Computed values

- the fourth transition state in the aqueous cleavage of the In-O bond of InCl2(H2O)-OIn(OH)2(H2O) (a cluster model of In2O3) by HF2⁻, 3 further explicit waters, etchant at 1 mol/L, a path on which the metal first binds the new group; at this point: In-O breaks and H transfer: ωB97M-V/SMD//B3LYP-D4 WBI(In–O_leaving) 0.15, central In atomic charge (IAO) 1.36 e, net atomic charge of the leaving O from IAO population analysis -0.67 e